amorphous indium gallium zinc oxide with an atomic ratio of In:Ga:Zn = 1:2:1, O atom (bonded to 2 In and 1 Ga; 2.96 Å from the defect) at an O vacancy (charge 0; the missing O was bonded to 1 In, 2 Ga and 1 Zn; nearest metals Ga at 1.6 Å, In at 1.7 Å, Ga at 2.1 Å, Zn at 2.5 Å and Zn at 3.6 Å) by LAK on r2SCAN geometries (remark: such values missed their lab check; a learned potential made the glass) => C_Q (e²qQ/h) of ¹⁷O 4.16 MHz
SiHBr$_3$–MoSi$_2$(110) adsorption system (tetragonal substrate, molybdenum/silicon surface termination) by rev-vdW-DF2 => ΔZPE of adsorption -0.01 eV, net atoms-in-molecules (AIM) charge of the adsorbate -0.77 e, work function change upon adsorption at one adsorbate per 1.25 nm² 0.27 eV, highest harmonic wavenumber of the adsorbate 2089 cm^-1
C$_2$H$_6$ on the fluorinated β-Ga$_2$O$_3$(010) surface carrying 2.9 terminal and 8.7 bridging F atoms per nm², molecular adsorption, coverage 0.73 nm⁻² by r2SCAN+rVV10 (remark: not checked against measurements; the surface is metastable, as it has a lower form) => energy of adsorption, negative when adsorption is favorable -0.42 eV
slab model of the orthorhombic Pca21 Hf$_{0.5}$Zr$_{0.5}$O$_2$ (011) surface (free-standing, 4 cation layers), adsorbate-free, polar along c, Hf and Zr ordered in alternate layers by PBEsol on r2SCAN+rVV10 geometries (remark: not checked against measurements) => E(parent bulk) − E(monoclinic P21/c bulk) 55.2 meV per cation